Computed values

## TiSi2 (space group Fddd), C54 structure, axes b < a < c, in hydrostatic tension
RPBE results
remark: past the first instability in r2SCAN
hydrostatic tensile stress (at 14% mean linear strain): 19.8 GPa
hydrostatic tensile stress (at 16% mean linear strain): 19.5 GPa
hydrostatic tensile stress (at 18% mean linear strain): 18.8 GPa

## tetragonal TiAl intermetallic (space group P4/mmm, No. 123), L1_0, loaded in hydrostatic tension, σ_11 = σ_22 = σ_33
RPBE results
hydrostatic tensile stress (at 0.8% mean linear strain): 2.47 GPa
hydrostatic tensile stress (at 2% mean linear strain): 5.72 GPa
hydrostatic tensile stress (at 4% mean linear strain): 10.1 GPa
hydrostatic tensile stress (at 6% mean linear strain): 13.3 GPa
hydrostatic tensile stress (at 8% mean linear strain): 15.7 GPa
hydrostatic tensile stress (at 10% mean linear strain): 17.3 GPa

## AlAs (space group F-43m), in hydrostatic tension
r2SCAN results
hydrostatic tensile stress (at 12% mean linear strain): 12.2 GPa
hydrostatic tensile stress (at 14% mean linear strain): 12.5 GPa
hydrostatic tensile stress (at 16% mean linear strain): 12.5 GPa
hydrostatic tensile stress (at 18% mean linear strain): 12.3 GPa
hydrostatic tensile stress (at 20% mean linear strain): 12.0 GPa